{"formula": "BiI6Sb", "case": "sheet, uniaxial strain of -1% parallel to the shortest primitive vector", "xc": "HSE", "ionisation energy [eV]": 6.84}
{"formula": "Mo3S4Se2", "case": "sheet", "xc": "r²SCAN", "ionisation energy [eV]": 5.89}
{"formula": "Pb2SeTe", "case": "sheet", "xc": "rev-vdW-DF2", "ionisation energy [eV]": 4.60}
{"formula": "GeSb2Te4", "case": "sheet", "xc": "LAK", "remark": "doubtful", "ionisation energy [eV]": 4.72}
{"formula": "ordered InSe0.5S0.5", "case": "sheet", "xc": "PBEsol+SOC", "remark": "doubtful", "ionisation energy [eV]": 6.23}
{"formula": "AlGe2S5Sb", "case": "sheet, strained +0.8% along both in-plane axes", "xc": "HSE", "remark": "doubtful", "ionisation energy [eV]": 5.06}
{"formula": "SnGeO2", "case": "sheet", "xc": "HSE06@PBE", "ionisation energy [eV]": 6.24}
{"formula": "Se2W", "case": "sheet", "xc": "GGA-PBEsol", "ionisation energy [eV]": 5.16}
{"formula": "BiBr6In", "case": "sheet, strained +2.4% along both in-plane axes", "xc": "GGA-PBE", "ionisation energy [eV]": 7.17}
{"formula": "CrGeTe3", "case": "sheet, strained +0.8% along both in-plane axes", "xc": "GGA-PBEsol", "ionisation energy [eV]": 4.98}
{"formula": "BiInSb2Te6", "case": "sheet, strained +1.2% along both in-plane axes", "xc": "PBE+D3", "remark": "doubtful", "ionisation energy [eV]": 5.03}
{"formula": "ordered Sn0.5Ge0.5Se2", "case": "sheet", "xc": "HSEsol", "ionisation energy [eV]": 6.30}